formula	case	theory	R(Ge-Si) in the transition-state geometry, new bond [Å]	R(Cl-Si) in the transition-state geometry, new bond [Å]	transition-state interatomic distance of the Ge–Cl bond broken in the reaction [Å]	lower bound on the imaginary frequency of the transition state [1/cm]
otherwise H-covered Si(001)-2×1 with rebonded SB steps	reaction GeCl4(g) → GeCl3* + Cl* (dissociative adsorption) at the two atoms of the upper terrace's last dimer (bare Si and bare Si), 4.73 nm² cell	r2SCAN+rVV10	3.25	3.89	2.15	96